Calculated properties

[r2SCAN+rVV10] m-Hf0.5Zr0.5O2 (111) slab in vacuum (P21/c, 5 cation layers), hafnium and zirconium in alternating planes, 1 × (replacement of 3 O with 2 N) on each side per 49 Å² surface cell (remark: not checked against measurements): mean bond length of N bound to 4 cations (inside the film) = 2.13 Å, mean Bader charge of N bound to 4 cations (inside the film) = -1.68 e
[r2SCAN+rVV10] t-ZrO2 (101) slab in vacuum (P42/nmc, 5 cation layers), Miller indices referred to a 3.6 × 3.6 × 5.2 Å cell, NH substituted for O, 4 per 45 Å² surface cell on each side (remark: not checked against measurements): mean bond length of N bound to 4 cations (at the surface) = 2.11 Å, mean Bader charge of N bound to 4 cations (at the surface) = -1.64 e, mean bond length of NH bound to 3 cations (at the surface) = 2.31 Å, mean Bader charge of NH bound to 3 cations (at the surface) = -1.25 e, mean bond length of NH2 bound to 2 cations (at the surface) = 2.42 Å, mean Bader charge of NH2 bound to 2 cations (at the surface) = -0.70 e